Computed values

With rev-vdW-DF2, we obtain for the reaction MoCp(CO)2(NO)* → Mo(cyclo[CCHCHCHCH])(CO)2(NO)* + H* on Mo(321) precovered with 10.8 NH per nm² (supercell area of 1.67 nm²) (remark: this method missed its lab check on clean surfaces' barriers; the barrier may be far too high, as the path may not begin at the reactant's lowest pose) a TS energy vs. gas-phase reactant of -0.41 eV.